DFT results

Sc₃InSe (space group P2₁/m, no. 11) / r2SCAN / V_zz at the In nucleus: -9.44 ×10²¹ V/m² / asymmetry parameter of the electric field gradient at In: 0.54 / modulus of the indium nuclear quadrupole coupling e²Qq/h: 176 MHz / highest nuclear quadrupole resonance frequency of indium: 28.7 MHz / V_zz at the Se nucleus: 2.30 ×10²¹ V/m² / asymmetry parameter of the electric field gradient at Se: 0.71
Cs₂NbAtBr₅ (space group Fmm2, no. 42) / r2SCAN+rVV10 / V_zz at the Cs nucleus: -2.51 ×10²¹ V/m² / asymmetry parameter of the electric field gradient at Cs: 0.26 / modulus of the cesium nuclear quadrupole coupling e²Qq/h: 0.208 MHz / highest nuclear quadrupole resonance frequency of cesium: 0.044 MHz / V_zz at the Nb nucleus: 11.0 ×10²¹ V/m² / asymmetry parameter of the electric field gradient at Nb: 0.10
CeIBr3 (space group C2/m) / r2SCAN+rVV10 shifted to the HSE06 gap / refractive index at 589 nm in a direction 27° from the a axis: 2.33 / n_b(589 nm): 2.25 / principal refractive index at 589 nm (axis inclined 23° to c): 3.23
ScCo₂In (space group Pmma, no. 51) / r2SCAN / average Sc Bader charge: 1.50 e / average Co Bader charge: -0.45 e / average In Bader charge: -0.61 e
Pd5InP (space group P4/mmm) / r2SCAN / mean imaginary dielectric constant ε₂ due to interband transitions at wavelengths of 800 to 2500 nm: 44
Sr2Pd3Au (space group R-3m) / r2SCAN / Drude plasma energy ħΩ_p: 3.88 eV / Fermi-surface rms average of v_F: 5.52 ×10⁵ m/s / interconnect figure of merit ρλ: 19.3 ×10⁻¹⁶ Ω m² / lowest free-carrier plasma energy: 3.53 eV / maximum Drude plasma frequency: 4.51 eV / resistivity scaling figure of merit ρλ for the best axis: 15.1 ×10⁻¹⁶ Ω m²
V₁₅Rh (space group Pm3̄m, no. 221) / r2SCAN / ε_2^inter(3 eV): 25 / ε_2^inter(5 eV): 8.2
As₂P (space group C2/m, no. 12) / r2SCAN+rVV10 / average atomic basin volume of arsenic from Bader analysis: 26.4 Å^3 / average atomic basin volume of phosphorus from Bader analysis: 22.6 Å^3
BaAg₅In₂ (space group Immm, no. 71) / r2SCAN / Ba 5p orbital occupancy per atom: 6.0 / centroid of the occupied Ba 5p PDOS (E_F = 0): -13.79 eV / Ag 4d orbital occupancy per atom: 9.8 / centroid of the occupied Ag 4d PDOS (E_F = 0): -4.82 eV / In 5s orbital occupancy per atom: 1.5 / centroid of the occupied In 5s PDOS (E_F = 0): -5.44 eV
Y12Fe6Ge (space group Im-3) / r2SCAN / Ge 4p orbital occupancy per atom: 3.3 / centroid of the occupied Ge 4p PDOS (E_F = 0): -2.11 eV
TiTaAl₆ (space group P4/mmm, no. 123) / r2SCAN / theoretical band gap with SOC: 0.00 eV
SrAg₅In₇ (space group Imm2, no. 44) / r2SCAN / average atomic basin volume of strontium from Bader analysis: 20.4 Å^3 / average atomic basin volume of silver from Bader analysis: 20.7 Å^3 / average atomic basin volume of indium from Bader analysis: 23.6 Å^3